Simulation summary

Crystal; Space group; Case; Method; Remark; σn(T = 300 K) for direct multiphonon capture of an electron at a defect of charge +1 [cm²]
alpha-Al2O3; R-3c; W(i), spin-polarized, total moment 1 μB at charge state +1 and 0 μB at charge state 0; DD-r²SCAN + one-dimensional multiphonon theory with HSE06 coupling; "other routes probably dominate; depends on where the coupling is taken; such values missed their lab check badly, and real capture can be far faster"; 4e-19